Formula	System	Method	Remark	Result
(-111) facet of monoclinic HfO2 bearing 2.3 terminal and 2.3 bridging hydroxyl (OH) groups per square nanometer	reaction Hf(NMe2)4 → Hf(NMe2)3* + NMe2* (Hf(NMe2)4 = tetrakis(dimethylamido)hafnium) at a full inhibitor layer of aniline (bound by aniline + OH* → C6H6N* + H2O; 4.6 per nm²), surface cell area 1.31 nm², p = 10 Pa	transition-state theory on rev-vdW-DF2//r2SCAN+rVV10	not checked against measurements; from a constrained structure, not a true saddle; the inhibitors move aside, over an unknown barrier; with estimated vibrations	log k (base 10, k in s⁻¹) for the surface reaction from the adsorbed state at 250 °C -112.0
a-Al2O3 (7.2 OH/nm²)	reaction O-H* + Mo(NtBu)2(NMe2)2 → O-Mo(NtBu)2(NMe2)* + HNMe2 (Mo(NtBu)2(NMe2)2 = bis(tert-butylimido)bis(dimethylamido)molybdenum) at a full inhibitor layer of ethanol (bound by EtOH + OH* → C2H5O* + H2O; 5.4 per nm²), less one molecule per cell,, surface cell area 1.11 nm², p = 10 Pa	transition-state theory on rev-vdW-DF2//r2SCAN+rVV10	not checked against measurements; crowded by its periodic images; from a constrained structure, not a true saddle; one patch of a glass that a learned potential made; the slab has a lower form; the top may be a constrained point on the way into the layer; with estimated vibrations	log k (base 10, k in s⁻¹) for the surface reaction from the adsorbed state at 250 °C -11.8
bare (111) face of copper	reaction Ru(tmm)(CO)3 → Ru(tmm)(CO)2* + CO* (Ru(tmm)(CO)3 = tricarbonyl(trimethylenemethane)ruthenium) at a full inhibitor layer of iodoethane (bound by EtI → C2H5* + I*; 2.7 per nm²), surface cell area 1.48 nm², p = 10 Pa	transition-state theory on rev-vdW-DF2//r2SCAN+rVV10	not checked against measurements; from a constrained structure, not a true saddle; with estimated vibrations	log k (base 10, k in s⁻¹) for the surface reaction from the adsorbed state at 250 °C -1.0; log10 k_r (reverse reaction, k_r in s⁻¹) at 250 °C 4.1; log10 of the forward turnover frequency in s⁻¹ at 250 °C, neglecting the reverse reaction -12.1
a-SiO2 (4.1 OH/nm²)	reaction O-[C6H15Si]* + HfCl4 → O-HfCl3* + [C6H15Si]Cl at a full inhibitor layer of (tert-butyl)(dimethylamino)dimethylsilane (bound by SiMe2(tBu)(NMe2) + H* → SiC6H15* + C2H7N; 2.1 per nm²), surface cell area 1.45 nm², p = 10 Pa	transition-state theory on rev-vdW-DF2//r2SCAN+rVV10	not checked against measurements; one patch of a glass that a learned potential made; the slab has a lower form; with estimated vibrations	log k (base 10, k in s⁻¹) for the surface reaction from the adsorbed state at 250 °C -10.2
bare (0001) face of ruthenium	reaction [C4H10O3Si]* + Ru(tmm)(CO)3 → [C4H10O3Si]Ru(tmm)(CO)2* + CO (Ru(tmm)(CO)3 = tricarbonyl(trimethylenemethane)ruthenium) at a full inhibitor layer of butyltrihydroxysilane (bound by Si(nBu)(OH)3 → SiC4H11O3* + ½ H2; 5.1 per nm²), less one molecule per cell,, surface cell area 1.57 nm², p = 10 Pa	transition-state theory on rev-vdW-DF2//r2SCAN+rVV10	not checked against measurements; the reference layer relaxed to a lower form; with estimated vibrations	log k (base 10, k in s⁻¹) for the surface reaction from the adsorbed state at 250 °C -10.6
amorphous MoO3 with 4.1 OH per nm² (a model of molybdenum's native oxide)	reaction O-[C4H12NSi]* + MoCl5 → O-MoCl4* + [C4H12NSi]Cl at a full inhibitor layer of bis(dimethylamino)dimethylsilane (bound by SiMe2(NMe2)2 + H* → SiC4H12N* + C2H7N; 2.0 per nm²), 1.46 nm² cell, gas at 10 Pa	transition-state theory on optB88-vdW//r2SCAN+rVV10	not checked against measurements; a structure isn't fully relaxed; one patch of a glass that a learned potential made; with estimated vibrations	log k (base 10, k in s⁻¹) for the surface reaction from the adsorbed state at 400 °C 6.8
bare (100) face of TiN	reaction C4H10N* + H2 → BuNH2 + H* at a full inhibitor layer of butylamine (bound by BuNH2 → C4H10N* + ½ H2; 5.6 per nm²), surface cell area 1.78 nm², p = 10 Pa	transition-state theory on optB88-vdW//r2SCAN+rVV10	r2SCAN+rVV10 missed its lab check on layers' densities and losses; with estimated vibrations	log k (base 10, k in s⁻¹) for the surface reaction from the adsorbed state at 250 °C 9.5
hydroxylated wurtzite ZnO(0001), with 5.6 bridging OH per nm²	reaction MoO2Cl2 → MoO2Cl* + Cl* at a full inhibitor layer of aniline (bound by aniline + OH* → C6H6N* + H2O; 4.9 per nm²), less one molecule per cell,, 1.44 nm² cell, gas at 10 Pa	transition-state theory on HSE06-D3(BJ)//r2SCAN+rVV10	not checked against measurements; from a constrained structure, not a true saddle; the polar slab has an unscreened field; the top may be a constrained point on the way into the layer; the top of the way in, as none of the reaction's own was located; with estimated vibrations	log k (base 10, k in s⁻¹) for the surface reaction from the adsorbed state at 400 °C 8.2
bare (110) face of tungsten	reaction SiH3(NiPr2) → SiH3* + NiPr2* (SiH3(NiPr2) = (diisopropylamino)silane) at a full inhibitor layer of aniline (bound by aniline → C6H6N* + ½ H2; 2.7 per nm²), surface cell area 1.48 nm², p = 10 Pa	transition-state theory on rev-vdW-DF2//r2SCAN+rVV10	not checked against measurements; from a constrained structure, not a true saddle; the inhibitors move aside, over an unknown barrier; with estimated vibrations	log k (base 10, k in s⁻¹) for the surface reaction from the adsorbed state at 250 °C -18.1
disordered RuO2 adlayer on Ru(0001) with surface OH coverage of 3.8 per nm² (model of native RuOx on Ru)	reaction Hf(NEtMe)4 → C12H31HfN4* + H* (by C-H scission; Hf(NEtMe)4 = tetrakis(ethylmethylamido)hafnium), surface cell area 1.57 nm², p = 10 Pa	transition-state theory on optB88-vdW//r2SCAN+rVV10	r2SCAN+rVV10 missed its lab check on sticking probabilities; a lower, reacted state exists; a structure isn't fully relaxed; includes a change of the surface's moments; includes a rearrangement of the surface; its electronic state is in doubt; one patch of a glass that a learned potential made	log k (base 10, k in s⁻¹) for the surface reaction from the adsorbed state at 250 °C 12.1
H/Si(100)-(2×1) at one H per dimer atom	reaction MoO2(acac)2 → MoO2(acac)* + acac* (opening one of the surface's Si-Si bonds; MoO2(acac)2 = bis(acetylacetonato)dioxomolybdenum), surface cell area 2.36 nm², p = 10 Pa	transition-state theory on optB88-vdW//r2SCAN+rVV10	r2SCAN+rVV10 missed its lab check on sticking probabilities; a higher saddle may lie on the way; an unconfirmed saddle; with estimated vibrations	log k (base 10, k in s⁻¹) for the surface reaction from the adsorbed state at 250 °C -4.0
β-Si3N4(0001) with 6.0 OH and 6.0 NH per nm², carrying the product of O-H* + RuCpEt(CO)2 → O-Ru(C5H5)(CO)2* + C2H6	reaction Ru(C5H5)(CO)2* + H2 → RuH(CO)2* + CpH, surface cell area 1.50 nm², p = 10 Pa	transition-state theory on rev-vdW-DF2//r2SCAN+rVV10	not checked against measurements; a lower path may exist; the slab has a lower form; with estimated vibrations	log k (base 10, k in s⁻¹) for the surface reaction from the adsorbed state at 250 °C -6.8
bare (110) face of molybdenum	reaction Ru(tmm)(CO)3 → Ru(tmm)(CO)3* (between the inhibitors; Ru(tmm)(CO)3 = tricarbonyl(trimethylenemethane)ruthenium) at a full inhibitor layer of bis(dimethylamino)dimethylsilane (bound by SiMe2(NMe2)2 → SiC6H17N2* + ½ H2; 2.0 per nm²), surface cell area 1.54 nm², p = 10 Pa	transition-state theory on r2SCAN+rVV10	not checked against measurements; from a constrained structure, not a true saddle; the inhibitors move aside, over an unknown barrier; the top may be a constrained point on the way into the layer; with estimated vibrations	log k (base 10, k in s⁻¹) for the surface reaction from the adsorbed state at 250 °C 10.2
wurtzite CoO(0001) with 5.7 bridging OH per nm² (a model of native cobalt oxide)	reaction Ru(tmm)(CO)3 → C7H5O3Ru* + H* (by C-H scission, and then H2O leaves to the gas; Ru(tmm)(CO)3 = tricarbonyl(trimethylenemethane)ruthenium) at a full inhibitor layer of 3-hexyne (bound by hexyne + H* → C6H11*; 2.8 per nm²), less one molecule per cell,, surface cell area 1.40 nm², p = 10 Pa	transition-state theory on HSE06-D3(BJ)//r2SCAN+rVV10	not checked against measurements; from a constrained structure, not a true saddle; the highest top is that of the by-product's leaving; the true top may be higher; with estimated vibrations	log k (base 10, k in s⁻¹) for the surface reaction from the adsorbed state at 250 °C -6.5
hydroxylated rutile SnO2 (110) slab with 4.7 terminal OH/nm² and 4.7 bridging OH/nm²	reaction O-[C3H9Si]* + MoO2Cl2 → O-MoO2Cl* + [C3H9Si]Cl at a full inhibitor layer of (dimethylamino)trimethylsilane (bound by SiMe3(NMe2) + H* → SiC3H9* + C2H7N; 2.3 per nm²), surface cell area 1.29 nm², p = 10 Pa	transition-state theory on HSE06-D3(BJ)//r2SCAN+rVV10	not checked against measurements; an unconfirmed saddle; sensitive to the slab's thickness; with estimated vibrations	log k (base 10, k in s⁻¹) for the surface reaction from the adsorbed state at 400 °C -4.2